First-principles data

CrNbO4 (I-4m2, tetragonal), (001) biaxial strain, ε = +3%
functional: revTPSS
net spin moment: 0.50 Bohr magnetons per atom

IrCo2 (P3m1, trigonal), ε_[1-100] = -0.5%, uniaxial
functional: DFT-PBE
net spin moment: 0.00 Bohr magnetons per atom

LaYRu6Sn4 (P6/mmm, hexagonal)
functional: DFT (LDA)
remark: doubtful
net spin moment: 0.00 Bohr magnetons per atom

SrFe2HfO6 (R32, rhombohedral), at the lattice parameters of SrAl2HfO6
functional: DFT-PBEsol
net spin moment: 0.57 Bohr magnetons per atom

Hf6Mn8Fe8Si7 (R3m, rhombohedral)
functional: DFT-PBE
net spin moment: 0.32 Bohr magnetons per atom

Mn2FePd9 (P4/mmm, tetragonal), at the lattice parameters of Mn2FeNi9
functional: r²SCAN+rVV10
net spin moment: 1.10 Bohr magnetons per atom

WFe22B6 (F-43m)
functional: DFT-PBE
net spin moment: 1.45 Bohr magnetons per atom

FeAu7 (Im-3m, cubic)
functional: DFT-PBEsol
net spin moment: 0.41 Bohr magnetons per atom

CdBeTiPb2 (P4/nmm, tetragonal)
functional: WC
remark: doubtful
net spin moment: 0.11 Bohr magnetons per atom

ScBi2FeO6 (R3), -0.5% biaxial strain in the (0001) plane
functional: DFT-PBEsol
net spin moment: 0.50 Bohr magnetons per atom

BaScV2O6 (P-1, triclinic)
functional: PBE+U
net spin moment: 0.30 Bohr magnetons per atom

Fe2Co3Pd3 (R-3m, rhombohedral)
functional: PW91
net spin moment: 1.51 Bohr magnetons per atom

Mn2Co4GaPb (R-3m, rhombohedral)
functional: DFT-PBEsol
net spin moment: 1.15 Bohr magnetons per atom

kutnohorite CaMnC2O6, at the lattice parameters of CaMgC2O6
functional: DFT-PBEsol
net spin moment: 0.50 Bohr magnetons per atom

Li2MnCoAs2 (P-4m2, tetragonal), ε_[100] = -0.8%, uniaxial
functional: DFT-PBE
remark: doubtful
net spin moment: 0.27 Bohr magnetons per atom

WReS4 (P-6m2, hexagonal), under 3 GPa
functional: rev-vdW-DF2
net spin moment: 0.00 Bohr magnetons per atom

MgFeO3 (R-3, rhombohedral), (0001) plane strained biaxially by +4.5%, remaining dimensions unchanged
functional: r²SCAN+rVV10
net spin moment: 0.55 Bohr magnetons per atom

CoBrCl, free-standing 2D crystal
functional: DFT-HSE06
net spin moment: 1.00 Bohr magnetons per atom

VIr2O6 (P42/mnm, tetragonal)
functional: DFT-r2SCAN
net spin moment: 0.00 Bohr magnetons per atom

Mg4ReN4 (P-43m, cubic)
functional: DFT-PBE
net spin moment: 0.23 Bohr magnetons per atom

NiFe (P4/nmm, tetragonal)
functional: vdW-DF
net spin moment: 1.57 Bohr magnetons per atom
measured: Fe0.5Ni0.5 (alloy, Fm-3m): saturation moment per atom 1.56 μB (single crystal, 300 K, disordered, volume magnetization)

MoReTe4 (P-6m2, hexagonal)
functional: r²SCAN+rVV10
remark: doubtful
net spin moment: 0.16 Bohr magnetons per atom

CoAg (P-6m2, hexagonal), [11-20] axis strained by -3%, remaining dimensions unchanged
functional: DFT-PBE
net spin moment: 0.86 Bohr magnetons per atom

Cs2Fe3HfF12 (C2/m, monoclinic)
functional: DFT-r2SCAN
net spin moment: 0.22 Bohr magnetons per atom

K2VCS (P-6m2, hexagonal)
functional: BLYP
net spin moment: 0.31 Bohr magnetons per atom

Fe3PtNi8 (Pmmm), +3% biaxial strain in the (001) plane
functional: DFT-PBE
net spin moment: 1.17 Bohr magnetons per atom

Mn2AlBi (Pmn21, orthorhombic)
functional: DFT-PBEsol
net spin moment: 1.44 Bohr magnetons per atom

Co2AlO4 (Imma)
functional: PBE+U
net spin moment: 0.00 Bohr magnetons per atom

L12 Fe3Ni (Pm-3m, cubic)
functional: DFT-PBE
net spin moment: 1.49 Bohr magnetons per atom

BeCu3O4 (Cm, monoclinic)
functional: DFT (LDA)
net spin moment: 0.00 Bohr magnetons per atom

Ba2WCrO6 (I4/mmm, tetragonal)
functional: DFT-r2SCAN
net spin moment: 0.00 Bohr magnetons per atom

Mn4N (Pm-3m, cubic), (111) biaxial strain, ε = -2.4%
functional: DFT-PBE
remark: doubtful
net spin moment: 0.33 Bohr magnetons per atom
measured: unstrained Mn4N (Pm-3m): saturation moment per atom 0.2 μB